Simulation summary

At the DFT-PBEsol level, a lone Au atom adsorbed on Ti(0001) with both in-plane lattice constants expanded by 1.5% shows a d$_{min}$(adatom–Ti) at the saddle point of the lowest-energy hopping path of 2.59 Å, a height above the topmost atom of the clean surface at the saddle point of the lowest-barrier hop of 1.93 Å and a Hirshfeld spin moment (absolute value) of the diffusing adatom at the top of the lowest hopping barrier of 0.01 μB.